Calculated properties

* HfO2(-111) (monoclinic, hydroxylated, terminal OH 2.3/nm², bridging OH 2.3/nm²), band of the bend of OH bonded to two Hf (the highest in wavenumber of 4 such; one mode per cell) at the reacting site before the step (O)2HfCl2* + H2O → (O)2HfCl(OH)* + HCl (earlier: HfCl4 binds at O-H and loses Cl as HCl, then the grafted group loses Cl as HCl to another O-H), cell area 1.3 nm²: rev-vdW-DF2 (remark: such values missed their lab check in r2SCAN+rVV10) wave number (harmonic) 1048 1/cm
* m-ZrO2, O self-interstitial (O_i), charge +1, spin 1/2, about C1 symmetry, nucleus: Zr with 7 O at 2.07 to 2.27 Å, 3.25 Å from the atom with the most spin: r2SCAN on HSE06 geometries (remark: this charge is never the stable one) ⁹¹Zr quadrupole coupling constant CQ -14.3 MHz, Voronoi spin population of the atom -0.002 electrons
* butanal adsorbed on bare Mo(110), molecular adsorption, coverage 0.89 nm⁻²: r2SCAN+rVV10 deformation energy of the surface 0.26 eV, energy cost of distorting the adsorbate from its free geometry to its adsorbed geometry 2.39 eV, E_int between the deformed adsorbate and surface -5.25 eV, non-local dispersion part of the adsorption energy -0.49 eV
* amorphous InGaZnO4 with a low mass density of 5.24 g cm⁻³, H atom (neighbours In at 2.29 Å (which has 5 O); nearest O at 2.36 and 2.42 Å) with the most spin in its sphere at interstitial H (charge 0; as H on metal; nearest metals In at 2.3 Å, Ga at 3.1 Å, In at 3.1 Å, Zn at 3.2 Å and In at 3.2 Å): DFT-r2SCAN (remark: a learned potential made the glass; this form is never the stable one in HSE06) local s spin magnetization inside the PAW sphere 0.322 electrons